| Crystal | Symmetry | Case | Theory | Remark | Rigid work of separation (both faces together, unrelaxed) [J/m²] | Peak traction (in rigid separation, estimated at r2SCAN's peak opening) [GPa] |
|---|---|---|---|---|---|---|
| Re | P63/mmc, hexagonal | cleavage along the (0001) plane, cut between atomic planes 2.23 Å apart | PBEsol on rescaled r2SCAN geometries | not checked against measurements; in r2SCAN the structure is unstable, or nearly so, even before it's strained | 6.46 | 45.8 |